First-principles data

[r²SCAN] Sr3SnS4 (Pm-3m): magnetic moment per atom = 0.00 μB per atom
[optB86b-vdW] indium selenide In2Se3 (Cm): magnetic moment per atom = 0.00 μB per atom
[r²SCAN] TiNbN2 (P63/mmc) (remark: the magnetic order is undecided): magnetic moment per atom = 0.00 μB per atom
[r2SCAN+rVV10] SrPtH4 (I4/mcm): magnetic moment per atom = 0.00 μB per atom